Computed values

Calculations on cleavage through a sheet of As on Cu sites in the (111) plane of Cu in Fm-3m (4.52 As per nm² or 1 per 4 primitive cells of the plane, neutral cell, cut between atomic planes 2.06 Å apart) with RPBE on rescaled r²SCAN geometries (remark: the same calculation in r2SCAN missed its lab check) yield a change in relaxed ideal work of fracture per As atom (energy at the new surface minus that in the bulk, negative if embrittling) of -0.97 eV and a relative change in relaxed cleavage energy compared with the pristine crystal of -29.9 %.